{"compound": "MnCo", "space_group": "#129", "method": "DFT (r2SCAN)", "bulk elastic modulus [GPa]": 132}
{"compound": "Tm3Al5O12", "space_group": "#6", "method": "DFT (r2SCAN)", "bulk elastic modulus [GPa]": 192}
{"compound": "CdGe3Se4", "space_group": "#160", "method": "r2SCAN+rVV10", "bulk elastic modulus [GPa]": 47}
{"compound": "Sc4Hf2C4IBr", "space_group": "Pmma", "method": "DFT (r2SCAN)", "bulk elastic modulus [GPa]": 117}
{"compound": "Ni2GaGeSi2", "space_group": "#160", "method": "DFT (r2SCAN)", "bulk elastic modulus [GPa]": 137}
{"compound": "PrAgSe2", "space_group": "#14", "method": "DFT (r2SCAN)", "bulk elastic modulus [GPa]": 60}
{"compound": "AgTaO3", "space_group": "#167", "method": "r2SCAN+U", "bulk elastic modulus [GPa]": 194}
{"compound": "MgHfSi2O7", "space_group": "#74", "method": "DFT (r2SCAN)", "bulk elastic modulus [GPa]": 264}
{"compound": "Sc4C2SbH2", "space_group": "#194", "method": "DFT (r2SCAN)", "bulk elastic modulus [GPa]": 112}
{"compound": "YNi4In", "space_group": "Cmmm", "method": "DFT (r2SCAN)", "bulk elastic modulus [GPa]": 141}
{"compound": "CsSc13In12Hf5Se36", "space_group": "P2/m", "method": "r2SCAN+rVV10", "bulk elastic modulus [GPa]": 24}
{"compound": "CsIO3", "space_group": "#160", "method": "DFT (r2SCAN)", "bulk elastic modulus [GPa]": 23}